Relaxed structures from a DFT study of an O vacancy near the interface of amorphous HfO2 on monolayer WSe2

They can include metastable forms and reference structures, such as a clean host or a free molecule. Learned potentials proposed many of the starting structures, and made any amorphous part.

A periodic cell (H8Hf50O103Se32W16), relaxed in r2SCAN+rVV10:
209
Lattice="13.1978 0 0 0 11.4296 0 0 0 20.1295" pbc="T T T"
Se 8.668 0.648 1.55
Se 6.984 3.497 1.534
Se 8.654 6.389 1.529
Se 2.023 0.638 1.624
Se 5.322 0.67 1.603
Se 11.961 0.651 1.593
Se 0.393 3.499 1.585
Se 3.656 3.473 1.605
Se 10.329 3.496 1.551
Se 2.025 6.374 1.599
Se 5.293 6.366 1.556
Se 11.964 6.361 1.572
Se 0.393 9.225 1.595
Se 10.32 9.237 1.569
Se 3.652 9.266 1.614
Se 7.012 9.252 1.561
W 5.344 2.579 3.249
W 8.66 2.56 3.2
W 3.663 5.398 3.238
W 6.995 5.418 3.177
W 10.301 5.409 3.206
W 5.335 8.297 3.205
W 8.656 8.287 3.214
W 11.943 8.261 3.248
W 10.302 11.134 3.245
W 7.014 11.15 3.229
W 2.019 2.541 3.281
W 11.941 2.554 3.256
W 0.378 5.406 3.253
W 2.036 8.277 3.272
W 0.385 11.118 3.288
W 3.685 11.139 3.291
Se 5.343 6.372 4.826
Se 8.637 6.363 4.847
Se 5.382 0.684 4.931
Se 8.654 0.675 4.897
Se 11.928 0.656 4.937
Se 0.368 3.517 4.934
Se 3.673 3.508 4.918
Se 7.034 3.536 4.853
Se 10.277 3.521 4.892
Se 2.02 6.358 4.909
Se 11.919 6.356 4.915
Se 0.38 9.205 4.943
Se 3.71 9.213 4.93
Se 6.997 9.229 4.877
Se 10.289 9.222 4.91
Se 2.031 0.643 4.963
H 5.793 6.687 7.045
H 2.789 5.693 7.223
O 5.461 3.435 7.262
H 8.488 7.027 7.308
H 0.363 0.392 7.527
O 0.966 2.123 7.75
O 3.526 6.099 7.7
O 0.133 10.893 7.706
O 11.048 2.416 7.88
O 6.119 6.322 7.881
O 8.4 7.716 7.982
Hf 5.977 1.725 8.096
O 2.83 9.402 8.185
O 4.033 0.975 8.281
O 13.122 5.108 8.422
O 7.983 1.353 8.465
O 1.05 7.702 8.541
Hf 12.729 3.239 8.599
Hf 4.996 4.711 8.718
O 11.943 8.653 8.905
O 6.039 11.132 8.923
O 10.691 6.404 9.026
Hf 2.399 1.907 9.076
O 3.171 3.81 9.128
Hf 2.996 7.535 9.123
Hf 0.658 9.679 9.103
Hf 10.012 8.269 9.296
O 5.007 8.527 9.342
Hf 4.082 10.492 9.28
Hf 9.958 1.999 9.407
Hf 6.835 7.472 9.47
O 8.797 3.729 9.607
Hf 12.745 6.722 9.552
O 5.811 2.9 9.705
O 9.881 11.184 9.744
O 8.107 9.184 9.845
O 2.093 11.415 9.795
Hf 7.819 11.217 9.872
O 0.828 2.933 10.218
O 6.493 5.471 10.166
O 4.077 6.039 10.218
O 11.343 3.662 10.287
O 11.651 1.327 10.523
Hf 9.932 5.187 10.588
O 1.641 6.261 10.591
O 2.254 9.056 10.618
O 8.779 7.01 10.705
O 13.046 10.575 10.918
Hf 7.306 3.327 11.013
Hf 2.364 4.375 11
O 8.366 1.441 11.092
O 3.164 2.133 11.121
O 13.118 8.025 11.201
O 10.479 8.929 11.216
O 4.294 10.781 11.342
O 11.576 6.063 11.401
Hf 11.144 11.042 11.428
O 6.389 7.836 11.578
O 7.063 10.489 11.681
Hf 1.667 11.026 11.82
Hf 12.612 2.693 11.854
Hf 5.228 6.063 11.894
O 8.867 4.342 12.113
Hf 1.719 7.756 12.13
Hf 8.431 8.72 12.059
O 6.28 1.918 12.296
Hf 4.375 1.298 12.416
O 0.882 4.281 12.387
O 3.759 4.679 12.393
O 3.818 7.809 12.441
O 6.344 4.45 12.506
Hf 5.269 9.373 12.588
O 0.71 1.261 12.669
Hf 11.689 7.65 12.659
O 9.376 10.665 12.852
Hf 7.633 0.528 13.109
O 1.367 9.519 13.154
O 2.928 0.185 13.339
O 11.797 3.726 13.395
O 9.73 8.049 13.504
O 0.444 7.145 13.634
O 11.898 9.551 13.625
O 5.597 11.301 13.612
O 7.137 8.94 13.701
O 8.559 2.25 13.786
Hf 7.848 4.229 13.924
O 3.688 2.477 13.994
O 7.969 6.235 14.075
O 5.214 6.304 14.062
Hf 0.063 5.074 14.156
O 11.453 6.209 14.164
Hf 10.524 2.401 14.255
Hf 4.259 4.361 14.44
Hf 1.866 1.537 14.471
O 2.653 5.607 14.594
O 4.785 9.002 14.616
Hf 10.221 10.029 14.774
O 0.731 3.164 14.852
Hf 0.338 9.388 15.033
O 6.229 3.878 15.065
O 9.597 4.289 15.131
Hf 9.747 6.494 15.149
Hf 6.628 7.532 15.076
O 7.724 11.353 15.095
O 10.311 0.638 15.201
Hf 3.485 7.295 15.267
O 1.215 11.235 15.436
Hf 5.633 10.731 15.547
O 2.05 8.601 15.79
O 10.172 8.339 15.932
O 11.94 10.271 16.027
O 11.528 2.602 16.094
O 13.157 5.199 16.179
O 7.943 6.839 16.426
O 5.186 7.109 16.41
O 2.296 2.069 16.482
O 4.215 3.989 16.536
O 6.073 1.126 16.628
O 6.679 9.343 16.581
O 12.884 8 16.849
O 4.016 11.06 16.797
Hf 8.3 0.773 16.937
O 8.126 2.861 16.867
Hf 0.248 3.226 16.907
Hf 11.419 0.579 17.086
Hf 6.194 3.395 17.063
O 10.196 5.839 17.099
O 2.944 6.584 17.087
O 9.628 10.612 17.076
Hf 10.095 3.72 17.24
Hf 1.948 0.133 17.401
O 0.093 1.182 17.592
Hf 1.672 8.002 17.847
Hf 10.829 8.911 17.774
Hf 12.366 6.122 17.926
O 9.972 1.669 17.95
O 6.458 5.134 18.035
Hf 3.214 3.105 18.093
O 11.894 4.093 18.17
Hf 4.74 6.471 18.231
Hf 8.188 6.429 18.307
O 1.395 9.947 18.328
Hf 5.082 0.492 18.408
O 1.422 3.757 18.39
O 7.325 0.043 18.532
Hf 7.082 9.416 18.538
O 8.876 8.381 18.571
O 5.234 2.568 18.651
O 11.709 10.574 18.692
O 3.121 1.112 18.786
O 9.011 4.563 18.916
O 0.799 6.609 18.902
O 11.269 7.423 18.943
O 6.469 7.487 18.903
O 3.606 8.073 18.94
H 12.64 10.468 18.957
O 3.633 4.963 19.145
H 2.712 5.28 19.243
H 4.104 8.907 19.162
O 5.265 10.086 19.157
H 8.473 3.977 19.465

A periodic cell (H8Hf50O103Se32W16, charge +1, net moment 1 μB), relaxed in r2SCAN+rVV10:
209
Lattice="13.1978 0 0 0 11.4296 0 0 0 20.1295" pbc="T T T"
Se 8.68 0.635 1.548
Se 6.997 3.481 1.536
Se 8.667 6.371 1.527
Se 2.034 0.624 1.622
Se 11.973 0.634 1.588
Se 5.333 0.658 1.598
Se 0.405 3.484 1.588
Se 3.668 3.459 1.605
Se 10.34 3.479 1.554
Se 5.303 6.347 1.555
Se 11.98 6.335 1.582
Se 2.04 6.356 1.609
Se 0.406 9.208 1.591
Se 7.022 9.239 1.553
Se 10.333 9.223 1.564
Se 3.662 9.251 1.611
W 8.671 2.543 3.204
W 5.357 2.563 3.249
W 3.678 5.381 3.242
W 7.007 5.403 3.176
W 10.311 5.391 3.21
W 11.955 8.245 3.244
W 5.346 8.282 3.198
W 8.668 8.272 3.206
W 7.025 11.137 3.223
W 10.312 11.118 3.242
W 2.031 2.526 3.281
W 11.953 2.536 3.254
W 0.392 5.386 3.261
W 2.049 8.263 3.27
W 0.396 11.102 3.283
W 3.699 11.125 3.287
Se 5.358 6.362 4.824
Se 8.648 6.351 4.843
Se 11.939 0.637 4.931
Se 5.396 0.666 4.929
Se 8.664 0.656 4.896
Se 0.379 3.497 4.937
Se 3.687 3.489 4.92
Se 7.045 3.521 4.854
Se 10.292 3.5 4.897
Se 2.033 6.346 4.91
Se 11.93 6.342 4.916
Se 0.39 9.19 4.938
Se 3.726 9.2 4.923
Se 7.009 9.216 4.869
Se 10.299 9.206 4.905
Se 2.044 0.624 4.958
H 5.837 6.62 7.011
H 2.886 5.671 7.055
H 8.449 7.037 7.244
O 5.485 3.409 7.292
H 0.371 0.404 7.439
O 0.167 10.899 7.606
O 1.024 2.17 7.748
O 3.526 6.008 7.698
O 6.133 6.279 7.87
O 8.38 7.702 7.946
Hf 6.028 1.693 8.108
O 2.907 9.38 8.062
O 11.183 2.15 8.159
O 4.073 0.96 8.272
O 13.109 5.137 8.437
O 8.013 1.327 8.52
O 1.036 7.736 8.47
Hf 12.784 3.248 8.611
Hf 5.001 4.683 8.722
O 11.91 8.69 8.872
O 6.06 11.105 8.943
O 10.695 6.388 9.028
Hf 2.997 7.546 9.015
Hf 0.684 9.722 9.027
Hf 2.453 1.889 9.053
Hf 9.992 8.236 9.235
O 3.22 3.757 9.255
O 5.028 8.493 9.302
Hf 4.098 10.451 9.252
Hf 6.83 7.445 9.444
Hf 12.747 6.777 9.519
Hf 10.005 1.958 9.68
O 5.811 2.851 9.736
O 8.845 3.702 9.663
O 2.098 11.369 9.65
O 8.114 9.149 9.839
O 9.958 11.155 9.814
Hf 7.844 11.186 9.873
O 6.444 5.441 10.153
O 4.008 6.049 10.218
O 0.824 2.942 10.251
O 11.404 3.601 10.349
O 2.329 9.041 10.465
Hf 9.945 5.19 10.613
O 1.568 6.33 10.572
O 8.737 6.944 10.681
O 13.083 10.778 10.767
Hf 7.286 3.348 11.022
Hf 2.331 4.511 10.979
O 8.299 1.419 11.107
O 3.023 1.803 11.15
O 13.086 8.14 11.153
O 10.428 8.821 11.18
O 4.289 10.758 11.339
O 11.175 1.369 11.421
O 11.609 6.072 11.4
Hf 11.188 10.79 11.459
O 6.37 7.822 11.567
O 7.065 10.465 11.685
Hf 1.72 11.333 11.711
Hf 5.191 6.071 11.886
Hf 12.657 2.889 11.963
Hf 1.722 7.906 12.032
O 8.909 4.329 12.143
Hf 8.395 8.676 12.054
O 6.301 1.988 12.381
O 0.913 4.39 12.428
O 3.748 4.65 12.375
O 3.788 7.83 12.437
Hf 4.416 1.29 12.46
O 6.375 4.513 12.494
Hf 5.258 9.376 12.582
O 0.66 1.356 12.735
Hf 11.695 7.648 12.653
O 9.376 10.652 12.818
O 1.395 9.725 12.957
Hf 7.661 0.543 13.102
O 2.939 0.252 13.368
O 11.863 9.705 13.372
O 11.867 3.908 13.492
O 9.75 8.057 13.501
O 0.47 7.362 13.625
O 5.617 11.308 13.605
O 7.118 8.915 13.709
O 8.612 2.247 13.806
Hf 7.839 4.219 13.933
O 3.721 2.525 13.994
O 7.97 6.235 14.078
O 5.158 6.31 14.053
O 11.537 6.316 14.239
Hf 10.581 2.514 14.286
Hf 0.188 5.216 14.292
Hf 1.902 1.625 14.503
Hf 4.223 4.41 14.476
O 2.553 5.656 14.57
O 4.73 9.027 14.608
Hf 0.419 9.548 14.765
Hf 10.188 10.02 14.754
O 10.7 0.605 14.877
O 0.788 3.269 14.913
O 6.198 3.902 15.063
O 9.589 4.315 15.139
Hf 6.609 7.513 15.09
O 7.802 11.354 15.078
Hf 9.758 6.493 15.165
Hf 3.412 7.353 15.258
O 1.248 11.3 15.385
Hf 5.632 10.724 15.546
O 1.889 8.601 15.754
O 10.142 8.329 15.94
O 12.019 10.141 15.9
O 11.539 2.638 16.099
O 13.147 5.245 16.303
O 7.924 6.819 16.43
O 5.123 7.119 16.389
O 2.338 2.073 16.497
O 6.075 1.091 16.621
O 4.18 4.048 16.552
O 6.655 9.335 16.576
O 9.707 10.657 16.839
O 4.006 11.043 16.778
Hf 11.46 0.538 16.915
O 8.094 2.852 16.9
Hf 8.279 0.76 16.963
Hf 0.219 3.252 16.963
Hf 6.175 3.424 17.067
O 10.174 5.82 17.116
O 2.868 6.63 17.059
O 12.719 7.902 17.151
Hf 10.062 3.699 17.253
Hf 1.95 0.114 17.39
O 0.1 1.159 17.523
O 9.996 1.603 17.835
Hf 10.864 8.827 17.775
Hf 1.552 7.975 17.871
O 6.441 5.144 18.027
Hf 3.2 3.103 18.117
Hf 12.3 6.078 18.145
O 11.846 4.026 18.227
Hf 4.694 6.476 18.216
Hf 8.202 6.441 18.318
O 1.385 9.935 18.317
Hf 5.06 0.485 18.402
O 7.346 0.003 18.54
O 1.397 3.7 18.46
O 8.832 8.428 18.514
O 5.217 2.565 18.631
Hf 7.019 9.384 18.561
O 11.681 10.563 18.576
O 3.111 1.091 18.781
O 8.982 4.549 18.925
O 6.435 7.464 18.903
O 3.548 8.049 18.94
H 12.596 10.492 18.901
O 0.8 6.566 19.019
O 3.593 4.98 19.135
O 11.073 7.335 19.06
H 4.017 8.886 19.182
O 5.217 10.096 19.158
H 2.676 5.298 19.273
H 8.428 3.984 19.481

A periodic cell (H8Hf50O103Se32W16, charge +2), relaxed in r2SCAN+rVV10:
209
Lattice="13.1978 0 0 0 11.4296 0 0 0 20.1295" pbc="T T T"
Se 8.671 0.64 1.531
Se 6.984 3.488 1.522
Se 10.331 3.486 1.538
Se 5.29 6.351 1.544
Se 8.654 6.375 1.511
Se 7.011 9.243 1.541
Se 2.022 0.63 1.614
Se 11.964 0.641 1.576
Se 5.321 0.665 1.585
Se 0.394 3.491 1.581
Se 3.654 3.464 1.597
Se 11.974 6.34 1.575
Se 2.028 6.361 1.604
Se 0.396 9.214 1.581
Se 10.325 9.226 1.551
Se 3.649 9.257 1.599
W 8.661 2.549 3.184
W 11.941 2.542 3.244
W 5.346 2.569 3.236
W 3.669 5.387 3.233
W 6.997 5.409 3.164
W 10.299 5.398 3.195
W 5.335 8.286 3.185
W 8.659 8.277 3.191
W 11.945 8.251 3.235
W 7.015 11.144 3.209
W 10.303 11.123 3.226
W 2.018 2.53 3.274
W 0.381 5.39 3.256
W 2.038 8.271 3.261
W 0.385 11.107 3.273
W 3.688 11.131 3.276
Se 7.037 3.525 4.838
Se 5.351 6.369 4.815
Se 8.637 6.359 4.832
Se 2.033 0.627 4.949
Se 11.926 0.643 4.918
Se 5.388 0.673 4.918
Se 8.655 0.662 4.878
Se 0.364 3.5 4.932
Se 3.675 3.493 4.907
Se 10.276 3.51 4.877
Se 11.915 6.347 4.906
Se 2.023 6.354 4.9
Se 0.379 9.197 4.931
Se 3.717 9.206 4.907
Se 6.999 9.221 4.853
Se 10.287 9.212 4.891
H 2.971 5.73 6.94
H 5.86 6.662 7.008
O 5.458 3.433 7.27
H 8.457 7.064 7.257
H 0.35 0.315 7.476
O 3.524 6.008 7.686
O 0.063 10.851 7.722
O 0.985 2.107 7.757
O 11.082 2.362 7.881
O 6.132 6.324 7.877
O 8.404 7.71 7.979
O 3.151 9.327 7.97
Hf 5.985 1.716 8.058
O 4.074 0.962 8.248
O 8.038 1.314 8.398
O 13.147 5.092 8.442
O 1.048 7.788 8.479
Hf 12.756 3.22 8.559
Hf 4.998 4.714 8.704
Hf 3.018 7.59 8.947
O 11.883 8.641 8.872
Hf 2.444 1.876 9.045
O 10.723 6.301 9.028
O 6.079 11.175 9.018
O 3.242 3.738 9.243
Hf 0.528 9.706 9.185
Hf 9.788 2.054 9.265
Hf 10.006 8.147 9.289
Hf 4.114 10.461 9.254
O 5.109 8.522 9.405
Hf 12.787 6.737 9.5
Hf 6.841 7.471 9.463
O 8.794 3.814 9.583
O 2.088 11.35 9.637
O 5.847 2.867 9.694
O 8.204 9.197 9.867
Hf 7.851 11.213 9.916
O 10.075 0.054 9.969
O 0.852 2.961 10.219
O 6.422 5.484 10.153
O 3.968 6.052 10.203
O 11.369 3.298 10.342
O 2.332 9.053 10.412
Hf 9.992 5.147 10.641
O 1.514 6.318 10.597
O 8.836 6.929 10.73
Hf 2.367 4.532 10.947
O 13.027 10.924 10.862
O 8.265 1.497 11.039
Hf 7.273 3.381 11.024
O 3.059 1.776 11.128
O 13.107 8.219 11.088
O 10.466 8.922 11.2
O 11.694 6.047 11.358
O 4.266 10.746 11.362
O 6.437 7.818 11.598
Hf 11.158 10.934 11.638
O 7.071 10.493 11.687
Hf 1.796 11.335 11.725
Hf 12.792 2.853 11.914
Hf 5.184 6.095 11.876
Hf 1.743 7.91 12.002
O 8.929 4.29 12.129
Hf 8.434 8.69 12.093
O 11.274 1.398 12.445
O 6.31 2.018 12.402
O 0.95 4.356 12.416
O 3.766 4.657 12.362
O 3.806 7.84 12.392
Hf 4.44 1.298 12.469
O 6.391 4.545 12.49
Hf 11.721 7.668 12.62
Hf 5.274 9.374 12.584
O 0.784 1.392 12.733
O 1.417 9.723 12.943
O 9.343 10.643 12.879
Hf 7.64 0.542 13.145
O 2.985 0.249 13.395
O 11.908 3.791 13.442
O 11.869 9.706 13.401
O 9.783 8.043 13.503
O 0.466 7.339 13.55
O 5.623 11.309 13.609
O 7.139 8.917 13.732
O 8.595 2.23 13.809
Hf 7.836 4.201 13.938
O 3.749 2.542 13.986
O 5.16 6.323 14.041
O 7.996 6.207 14.099
Hf 10.582 2.439 14.177
O 11.54 6.26 14.159
Hf 0.202 5.197 14.275
Hf 1.954 1.635 14.525
Hf 4.23 4.429 14.48
O 2.543 5.668 14.55
O 4.719 9.029 14.595
Hf 0.432 9.591 14.761
Hf 10.19 9.991 14.819
O 0.804 3.261 14.908
O 10.507 0.603 15.027
O 6.198 3.91 15.062
O 9.624 4.234 15.089
Hf 6.625 7.505 15.109
O 7.753 11.344 15.103
Hf 9.793 6.449 15.157
Hf 3.403 7.357 15.262
O 1.268 11.308 15.385
Hf 5.612 10.717 15.563
O 1.852 8.579 15.742
O 12.024 10.179 15.886
O 11.508 2.603 16.046
O 10.183 8.282 15.955
O 13.127 5.239 16.273
O 7.946 6.812 16.442
O 5.12 7.102 16.38
O 2.356 2.066 16.505
O 6.056 1.088 16.637
O 4.183 4.051 16.551
O 6.633 9.32 16.585
O 3.991 11.035 16.796
O 8.098 2.825 16.852
Hf 0.199 3.232 16.945
O 9.683 10.584 16.91
Hf 11.439 0.516 16.971
Hf 8.278 0.732 16.973
O 2.857 6.63 17.049
Hf 6.177 3.408 17.067
O 10.203 5.763 17.066
Hf 10.065 3.674 17.227
O 12.688 7.897 17.197
Hf 1.951 0.115 17.411
O 0.093 1.154 17.515
Hf 10.822 8.788 17.828
O 9.98 1.587 17.862
Hf 1.532 7.963 17.876
O 6.437 5.132 18.023
Hf 3.193 3.113 18.124
Hf 12.292 6.046 18.142
O 11.845 3.986 18.202
Hf 4.685 6.466 18.213
Hf 8.185 6.426 18.338
O 1.371 9.927 18.312
Hf 5.053 0.488 18.424
O 1.38 3.707 18.426
O 8.806 8.413 18.543
O 7.326 11.426 18.547
O 5.21 2.572 18.635
Hf 6.995 9.376 18.579
O 11.699 10.514 18.594
O 3.101 1.099 18.795
O 8.982 4.53 18.894
O 6.419 7.449 18.902
O 3.534 8.039 18.93
H 12.627 10.427 18.881
O 0.792 6.543 19.014
O 3.569 4.986 19.134
O 10.996 7.237 19.052
H 3.996 8.875 19.184
O 5.196 10.088 19.16
H 2.653 5.31 19.273
H 8.459 3.963 19.478

A periodic cell (H8Hf50O103Se32W16), relaxed in r2SCAN+rVV10:
209
Lattice="13.1978 0 0 0 11.4296 0 0 0 20.1295" pbc="T T T"
Se 5.329 0.675 1.373
Se 11.978 0.636 1.55
Se 6.966 3.474 1.538
Se 10.332 3.466 1.531
Se 5.297 6.37 1.522
Se 8.657 6.364 1.471
Se 10.35 9.21 1.528
Se 7.033 9.281 1.55
Se 2.06 0.593 1.641
Se 8.647 0.606 1.562
Se 3.69 3.443 1.615
Se 0.414 3.471 1.574
Se 2.043 6.34 1.596
Se 11.985 6.311 1.571
Se 0.402 9.19 1.568
Se 3.645 9.295 1.627
W 7 5.45 3.148
W 5.355 2.379 3.233
W 8.671 2.539 3.179
W 11.952 2.528 3.234
W 3.701 5.413 3.225
W 10.29 5.384 3.182
W 8.713 8.242 3.17
W 11.954 8.233 3.222
W 5.341 8.288 3.173
W 10.351 11.085 3.211
W 6.843 11.24 3.211
W 2.025 2.515 3.268
W 0.403 5.367 3.251
W 2.015 8.244 3.254
W 0.36 11.072 3.261
W 3.867 11.217 3.261
Se 8.649 0.627 4.843
Se 7.021 3.512 4.804
Se 5.368 6.392 4.813
Se 8.642 6.351 4.835
Se 7.024 9.247 4.811
Se 2.074 0.589 4.911
Se 11.934 0.636 4.92
Se 0.378 3.479 4.928
Se 3.71 3.474 4.873
Se 10.278 3.496 4.865
Se 2.044 6.336 4.903
Se 11.92 6.324 4.888
Se 0.381 9.174 4.922
Se 3.724 9.236 4.883
Se 10.304 9.193 4.882
Se 5.444 0.7 5.145
H 3.042 5.881 6.903
H 5.904 6.625 6.969
H 8.453 7.131 7.214
O 5.441 3.454 7.273
H 0.386 0.362 7.368
O 3.512 6.059 7.737
O 0.111 10.915 7.677
O 1.009 2.15 7.766
O 11.094 2.37 7.883
O 6.153 6.319 7.863
Hf 5.992 1.697 7.953
O 8.403 7.736 7.973
O 2.905 9.406 8.111
O 4.08 0.98 8.274
O 8.044 1.321 8.403
O 13.133 5.113 8.509
O 1.034 7.768 8.498
Hf 12.763 3.238 8.56
Hf 5.018 4.716 8.706
O 11.908 8.688 8.891
O 10.722 6.356 9.038
Hf 2.992 7.577 9.028
O 6.078 11.178 9
Hf 2.458 1.91 9.056
Hf 0.646 9.745 9.08
Hf 9.803 2.054 9.261
O 3.251 3.767 9.262
Hf 10.017 8.201 9.266
O 5.043 8.535 9.317
Hf 4.107 10.49 9.263
Hf 6.83 7.486 9.43
Hf 12.769 6.78 9.533
O 8.803 3.811 9.579
O 5.874 2.893 9.663
O 2.094 11.394 9.658
O 8.197 9.222 9.858
Hf 7.838 11.235 9.907
O 10.08 0.05 9.966
O 0.863 2.977 10.228
O 6.442 5.521 10.152
O 3.995 6.062 10.229
O 11.375 3.283 10.344
O 2.276 9.103 10.522
Hf 9.957 5.179 10.631
O 1.571 6.365 10.591
O 8.807 6.955 10.709
O 13.04 10.891 10.838
O 8.27 1.498 11.046
Hf 7.267 3.359 11.003
Hf 2.373 4.552 10.956
O 3.072 1.798 11.14
O 13.077 8.161 11.162
O 10.456 8.92 11.198
O 11.65 6.026 11.385
O 4.275 10.753 11.354
O 6.396 7.854 11.558
Hf 11.181 10.916 11.621
O 7.055 10.503 11.687
Hf 1.786 11.287 11.727
Hf 12.792 2.852 11.906
Hf 5.203 6.097 11.888
O 8.923 4.311 12.125
Hf 1.715 7.916 12.065
Hf 8.42 8.703 12.071
O 11.281 1.384 12.434
O 6.301 2.002 12.396
O 0.933 4.39 12.404
O 3.766 4.662 12.372
O 3.793 7.849 12.424
Hf 4.429 1.294 12.478
O 6.386 4.531 12.473
Hf 11.69 7.652 12.649
Hf 5.266 9.378 12.611
O 0.785 1.383 12.717
O 9.33 10.637 12.867
O 1.37 9.722 12.997
Hf 7.633 0.533 13.148
O 2.978 0.222 13.395
O 11.906 3.779 13.439
O 11.838 9.693 13.422
O 9.747 8.024 13.489
O 0.435 7.352 13.624
O 5.618 11.303 13.639
O 7.125 8.896 13.715
O 8.596 2.223 13.791
Hf 7.828 4.191 13.927
O 3.728 2.53 13.992
O 7.97 6.193 14.112
O 5.161 6.316 14.055
Hf 10.582 2.429 14.167
O 11.518 6.236 14.172
Hf 0.189 5.188 14.281
Hf 1.933 1.604 14.522
Hf 4.219 4.417 14.481
O 2.534 5.668 14.547
O 4.727 9.019 14.621
Hf 0.397 9.543 14.812
Hf 10.149 10 14.816
O 0.799 3.248 14.891
O 10.531 0.594 15.008
O 6.187 3.883 15.043
O 9.613 4.221 15.081
Hf 6.627 7.513 15.139
O 7.78 11.334 15.102
Hf 9.77 6.437 15.163
Hf 3.413 7.346 15.275
O 1.234 11.29 15.393
Hf 5.601 10.708 15.603
O 1.883 8.583 15.754
O 10.165 8.279 15.936
O 11.989 10.159 15.916
O 11.503 2.599 16.036
O 13.132 5.223 16.268
O 5.125 7.095 16.399
O 2.329 2.063 16.501
O 4.173 4.038 16.538
O 7.95 6.794 16.454
O 6.654 9.316 16.596
O 6.065 1.068 16.662
O 8.092 2.815 16.837
O 3.972 11.039 16.791
Hf 0.205 3.213 16.939
O 9.671 10.588 16.903
Hf 11.435 0.514 16.969
Hf 8.266 0.724 16.99
Hf 6.175 3.41 17.062
O 10.216 5.749 17.052
O 2.865 6.613 17.055
Hf 10.062 3.667 17.223
O 12.706 7.888 17.152
Hf 1.96 0.105 17.413
O 0.082 1.149 17.519
Hf 10.832 8.789 17.803
O 9.974 1.585 17.855
Hf 1.545 7.955 17.883
O 6.434 5.13 18.014
Hf 3.19 3.109 18.127
Hf 12.299 6.035 18.129
O 11.846 3.975 18.19
Hf 4.69 6.464 18.241
O 1.375 9.918 18.301
O 1.377 3.72 18.409
Hf 8.187 6.424 18.366
Hf 5.064 0.493 18.486
O 8.819 8.405 18.517
O 5.203 2.589 18.613
Hf 7.008 9.376 18.631
O 11.664 10.524 18.599
O 7.33 11.42 18.572
O 3.098 1.104 18.788
O 8.982 4.518 18.878
O 6.432 7.441 18.901
O 3.522 8.024 18.94
O 0.786 6.542 19.003
O 11.014 7.244 19.018
H 12.557 10.47 18.979
O 3.584 4.97 19.13
O 5.175 10.044 19.085
H 3.977 8.859 19.212
H 2.682 5.294 19.335
H 8.51 3.97 19.523
